First-principles data

DFT (PBEsol) predicts that randomly placed Ti vacancies in TiSi2 (Fddd) (6.2 per 100 lattice sites, or 19% of the Ti sites) has a r.m.s. atomic displacement √⟨u²⟩ relative to the lattice sites of 0.10 Å and a largest principal strain against the perfect crystal at equal volume (in any cell, uncertain by up to 2 points) of 0.6 %.
DFT (PBEsol) predicts that randomly distributed N interstitials in hexagonal ruthenium metal (Ru) (P6₃/mmc, no. 194) (6.2 for every 100 atomic sites of the perfect crystal) has a r.m.s. atomic displacement √⟨u²⟩ relative to the lattice sites of 0.09 Å, a largest principal strain against the perfect crystal at equal volume (in any cell, uncertain by up to 2 points) of 0.3 % and an average number of ruthenium atoms coordinating an interstitial of 6.
DFT (PBEsol) predicts that disorder due to antisite defects in cubic cobalt monosilicide (CoSi) (P2₁3, no. 198) (long-range order parameter 0.50, where 1 is ordered and 0 random, begun with parallel moments) (remark: the lattice partly rebuilt itself on relaxing; a cell changed shape, which a film might not allow; not fully relaxed) has a r.m.s. atomic displacement √⟨u²⟩ relative to the lattice sites of 0.71 Å and a largest principal strain against the perfect crystal at equal volume (in any cell, uncertain by up to 2 points) of 6.1 %.
DFT (PBEsol) predicts that randomly placed P atoms on Mo sites in Mo (Im-3m) (12.0 per 100 lattice sites) has a r.m.s. atomic displacement √⟨u²⟩ relative to the lattice sites of 0.12 Å and a largest principal strain against the perfect crystal at equal volume (in any cell, uncertain by up to 2 points) of 0.7 %.